Simulation summary

calcium-doped Hf₀.₅Zr₀.₅O₂, antipolar orthorhombic phase (Pbca), 3.12% of cation sites doped, 1.56% of oxygen sites vacant as compensation, -3% biaxial strain relative to the polar phase's (001) plane, lowest-energy orientation for this phase, one Zr₁₆Hf₁₅CaO₆₃ SQS cell
functional: r²SCAN+rVV10
CN_eff(Ca): 6.0
average length of bonds to Ca: 2.296 Å
CN_eff(Hf): 6.7
average length of bonds to Hf: 2.121 Å
CN_eff(Zr): 6.7
average length of bonds to Zr: 2.140 Å